Simulation summary

[GGA-PBEsol] Cs2NbI6 (space group Fm-3m), +2.4% biaxial strain in the (110) plane, other dimensions held: total energy per atom referenced to zero strain = 3.726 meV per atom, average in-plane stress (tensile positive) = 0.559 GPa
[MACE-MPA-0 (machine-learned potential)] La3NbO7 (space group Cmcm, #63), +0.8% uniaxial strain along [010]: total energy per atom referenced to zero strain = 0.388 meV per atom, stress along the uniaxial loading direction (positive for tension) = 1.020 GPa
[r2SCAN+rVV10] Sn3O4 (space group P21/c), +3% biaxial strain in the (100) plane: total energy per atom referenced to zero strain = 13.71 meV per atom, average in-plane stress (tensile positive) = 4.577 GPa
[r²SCAN] Ti2Cu3 (space group I4/mmm), +0.75% shear strain between [001] and [100] (remark: doubtful): total energy per atom referenced to zero strain = 0.184 meV per atom, tangential stress = 0.575 GPa
[GGA-PBEsol] L12 TiPd3 (space group Pm-3m), -2.4% biaxial strain in the (111) plane: total energy per atom referenced to zero strain = 24.42 meV per atom, average in-plane stress (tensile positive) = -11.79 GPa
[GGA-PBEsol] AsGa3In3P5 (space group P3m1, #156), -1% uniaxial strain along [1-100]: total energy per atom referenced to zero strain = 0.775 meV per atom, stress along the uniaxial loading direction (positive for tension) = -1.015 GPa
[SevenNet-0 (machine-learned potential)] FeMgSc2 (space group P4/mmm, #123), +1% biaxial strain in the (001) plane: total energy per atom referenced to zero strain = 1.221 meV per atom, average in-plane stress (tensile positive) = 0.993 GPa
[GGA-PBEsol] Si (space group Ia-3), +3% uniaxial strain along [110]: total energy per atom referenced to zero strain = 7.550 meV per atom, stress along the uniaxial loading direction (positive for tension) = 4.373 GPa
[MACE-MPA-0 (machine-learned potential)] Ni3Sn (space group P63/mmc, #194), +1% uniaxial strain along [0001]: total energy per atom referenced to zero strain = 0.842 meV per atom, stress along the uniaxial loading direction (positive for tension) = 2.094 GPa
[r²SCAN] La3LuO9Y2 (space group P3m1, #156), -2.25% biaxial strain in the (10-10) plane, other dimensions held: total energy per atom referenced to zero strain = 14.88 meV per atom, average in-plane stress (tensile positive) = -7.125 GPa
[PBEsol+D3(BJ)] MgSe2Zn (space group P-6m2, #187), +2% uniaxial strain along [0001]: total energy per atom referenced to zero strain = 1.992 meV per atom, stress along the uniaxial loading direction (positive for tension) = 1.389 GPa
[LAK] NiPtSi2Ti2 (space group R3m, #160), +2.4% uniaxial strain along [11-20], other dimensions held: total energy per atom referenced to zero strain = 7.934 meV per atom, stress along the uniaxial loading direction (positive for tension) = 6.405 GPa
[MACE-MPA-0 (machine-learned potential)] BaCa3Cu2Rh6 (space group R3m, #160), -3.6% uniaxial strain along [0001]: total energy per atom referenced to zero strain = 9.911 meV per atom, stress along the uniaxial loading direction (positive for tension) = -4.761 GPa
[GGA-PBEsol] 2H-CuO2Sc (space group P63/mmc, #194), +3% shear strain between [11-20] and [1-100]: total energy per atom referenced to zero strain = 2.578 meV per atom, tangential stress = 2.194 GPa
[SevenNet-l3i5 (machine-learned potential)] Co4Fe4NiPt (space group Amm2, #38), -4.5% uniaxial strain along [001]: total energy per atom referenced to zero strain = 7.693 meV per atom, stress along the uniaxial loading direction (positive for tension) = -4.604 GPa
[GGA-PBEsol] WZ indium(III) phosphide, -2.4% biaxial strain in the (10-10) plane, other dimensions held: total energy per atom referenced to zero strain = 15.28 meV per atom, average in-plane stress (tensile positive) = -4.209 GPa